First-principles data

A neutral Sb vacancy (site 4 of 4) in In3AlSb4 (space group P3m1) (32-atom cell, from the pure elements) was studied in MS1 (remark: doubtful: it includes the strain energy of another functional's geometry), where its defect formation energy equals 2.45 eV.
A neutral Se-on-Sn antisite defect (Se$_{Sn}$) (site 3 of 3) in TaSn$_3$S$_7$Se (space group P3m1) (36-atom supercell, elemental reference states) was studied in PET-OMAD-S (machine-learned potential) (remark: doubtful: it includes the strain energy of another functional's geometry), where its defect formation energy equals 1.93 eV.
A neutral Bi-on-La antisite (site 4 of 5) in MgLa14Bi (space group P4/mmm) (32-atom cell, from the pure elements) was studied in GGA-PBEsol, where its defect formation energy equals -1.73 eV.
Within r²SCAN, a neutral missing Sc atom (v$_{Sc}$) in ScCoP (space group Pnma) (24-atom supercell, elemental reference states) is found to have a defect formation energy of 3.44 eV.